Simulation summary

When BaCaDy4O8 in Pmc2_1, No. 26 is calculated with PBE0, the total (electronic + ionic) dielectric constant is 21.

When the (211) surface of Gd3InN in Pm-3m is calculated with DFT-r2SCAN, the surface energy σ is 1.3 J/m^2.

We ran r2SCANh on SrCa3La2Bi2O12 in P1 (remark: without LO-TO splitting) and found that its highest optical phonon frequency at Γ is 630 cm^-1.

We ran the Boltzmann equation for a metal (r2SCAN, scaled by Ziman's formula, with PBEsol's spin-orbit correction) on Sc3Bi2Te in I4/mmm and found that its resistivity due to phonon scattering at 77 K, calculated with Ziman's formula is 5.27 μΩ-cm.

When CsTlTe5 in Cmcm, No. 63 is calculated with AMSET without the carriers' screening of phonons (r2SCAN's bands fitted to HSE06's, with spin-orbit coupling), the μe (AMSET, 600 K) is 18 cm²/(V s), the AMSET-calculated power factor (PF) at 600 K, maximised over electron concentration is 17.1 μW/(cm K²), the S (AMSET, ne = 10¹⁹ cm⁻³, T = 600 K) is -404 μV K⁻¹, the maximum figure of merit zT under electron doping at 600 K using an assumed lattice thermal conductivity is 0.62, the AMSET-calculated n-type mobility at 600 K along the axis with the second-highest mobility is 17 cm²/(V s) and the intrinsic electron–polar-phonon scattering rate at 600 K is 192.1 per ps.

When Sr2HfO4 in P4_2/ncm, No. 138 is calculated with HSE06, on the structure from r2SCAN, of the electrons alone, at long wavelengths, the HSE06 birefringence is 0.002 and the index of refraction calculated with HSE06 is 1.893.

We ran r2SCANh on CaTi2SnO6 in Amm2, No. 38 and found that its theoretical lowest direct bandgap is 2.70 eV, its theoretical band gap in the presence of spin-orbit coupling is 2.70 eV, its density is 4.56 g/cm3 and its energy above the lowest-energy combination of other phases is 46 meV/atom.

When Hf2Zr2AuC3 in P6_3/mmc, No. 194 is calculated with DFT-r2SCAN, the density is 10.90 g/cm3, the energy above the lowest-energy combination of other phases is 25 meV/atom, the energy of cohesion is 7.23 eV/atom and the density of states at the Fermi energy is 0.46 per eV per atom.